Simulation summary

According to RPBE, Rh3 cluster adsorbed on clean RuO2(110) (lowest-energy isomer identified, without surface reaction) (remark: the same calculation in r2SCAN+rVV10 missed its lab check; the slab's magnetism may be an artefact; its magnetic state differs between methods) has an average adatom–adatom binding energy per atom of the cluster, isolated-adatom reference (positive = attractive) of 0.79 eV, an energy cost of splitting off one atom as an isolated adatom of 1.47 eV, a per-atom energy with the bulk metal as zero of 1.67 eV and an average binding energy per atom of the supported cluster, free-atom reference (positive = bound) of 3.32 eV.